Computed values

With r2SCAN+rVV10//rev-vdW-DF2, we obtain for CCHCCHCHCHCO* dissociation into CHCHCHCCHC* and CO* on Rh(111) (remark: the same calculation in rev-vdW-DF2 missed its lab check; the slab's lower magnetic state isn't used) an E$_{a}$ from the adsorbed reactant of 0.83 eV.